First-principles data

- LiPF6 (Fm-3m), (001) surface, 14.6 Å film: r2SCAN+D4 electron affinity 1.45 eV
- Sc-Ni-Cu compound Sc4NiCu3 (P4/mmm), (110) surface plane, 4.5 Å thick film: DFT-HSE06 (remark: doubtful: it includes the strain energy of another functional's geometry) surface energy 1.29 J/m²
- Sc5PBi4 (Immm): PET-OMat-S (machine-learned potential) volume 25.6 Å³ per atom
- Mg-Pd-Zn compound Mg6Pd2Zn (P-3m1), (11-20) surface plane, 9.2 Å thick film: r2SCAN+SOC work function 3.90 eV
- Sr2FeNiO6 (Fm-3m), neutral Ni vacancy, 40-atom cell: PBEsol+DMFT largest lasting moment of a d shell in the paramagnet 3.073 μB, largest instantaneous moment of a d shell 3.311 μB
- Al4In4P3As5 (Cm), neutral As_Al (next to 2 As and 2 P), 32 atoms per supercell, pure elements as reference: r2SCAN+D3(BJ) (remark: doubtful: it includes the strain energy of another functional's geometry) defect formation energy 2.66 eV
- V6PdAl (Pm-3), neutral Pd vacancy, 32-atom cell, from the pure elements: DFT (LDA) (remark: doubtful: it includes the strain energy of another functional's geometry) defect formation energy 4.20 eV
- SrMgH4 (strontium magnesium hydride) (Cmc2_1), Ba_Sr, 1-in-8 replacement: DFT-PBEsol substitution energy 0.00 eV
- Y-Ti-Co compound YTi2Co2 (I4/mmm): DFT (LDA) density of states within about 0.2 eV of the Fermi level 0.854 states/eV per atom
- Bi2AgSe3Cl (P2_1/m), (010) surface plane, 4.1 Å thick film: HISS ionization potential 6.22 eV
- Mg5Si3 (magnesium silicide) (I4/mcm), Pb_Mg (5-fold site), 1-in-40 replacement: HISS density of states within about 0.4 eV of the Fermi level 0.249 states/eV per atom
- Ta-Nb-W compound Ta3NbW8 (P3m1), neutral Nb_Ta (next to 8 W), 36 atoms per supercell, pure elements as reference: mBEEF (remark: doubtful: it includes the strain energy of another functional's geometry) defect formation energy 0.07 eV
- Y-Ni-Ga compound Y2Ni2Ga (Immm): BEEF-vdW density of states within about 0.4 eV of the Fermi level 0.780 states/eV per atom
- Sr3Gd4O9 (strontium gadolinium oxide) (R3), neutral V_Gd (site 4 of 4), 32 atoms per supercell, pure elements as reference: DFT-r2SCAN (remark: doubtful: it includes the strain energy of another functional's geometry) defect formation energy 12.11 eV
- TlFeSe2 (thallium iron selenide) (C2/m): N12 (remark: not the ground state; doubtful) density of states within about 0.2 eV of the Fermi level 0.694 states/eV per atom
- Yb6O6Se2S (P-31m): DFT-PBEsol static permittivity 13.6